At the r2SCAN+rVV10 level, rhombohedral Cd5Se4S (space group R3m, no. 160) shows a flatness of the equilibrium shape of 1, a mean surface energy of the equilibrium shape of 0.488 J/m² and a sphericity of the equilibrium shape of 0.90.
At the r2SCAN+rVV10 level, aluminum nitride (AlN) shows a flatness of the equilibrium shape of 1, a share of the equilibrium shape on its main form of face of 39 % and a mean surface energy of the equilibrium shape of 2.97 J/m².
At the r2SCAN+rVV10 level, rhombohedral scandium monobromide (ScBr) (space group R-3m, no. 166) shows a flatness of the equilibrium shape of 3.63, a share of the equilibrium shape on its main form of face of 65 %, a mean surface energy of the equilibrium shape of 0.27 J/m² and a sphericity of the equilibrium shape of 0.69.
At the r2SCAN+rVV10 level, orthorhombic InZnAsSe (space group Pmn21, no. 31) shows a flatness of the equilibrium shape of 1.17.